Calculated properties

Crystal  Space group  Case  Method  Work function [eV]
(100)-oriented tetragonal Sc2Cu2Sn surface  P4/mbm  film thickness 3.5 Å  N12  3.33
Zr2Co2Al  P4/mbm  (100) surface, 6.9 Å film  r²SCAN  3.50
(10-10)-oriented hexagonal Ta2Ni3Ge surface  P63/mmc  film thickness 4.2 Å  r²SCAN  4.25
Hf2VS4Te2  C2/m  sheet, 1 layer  DFT-LDA  5.57